Calculated properties

crystal & symmetry & theory & mean Bader basin volume (In) [Å³] & mean Bader basin volume (Mo) [Å³] & mean Bader basin volume (O) [Å³] & mean Bader basin volume (F) [Å³] \\
\hline
Mo$_{2}$InO$_{7}$F & P2/c & r²SCAN & 10.9 & 9.3 & 14.4 & 16.0 \\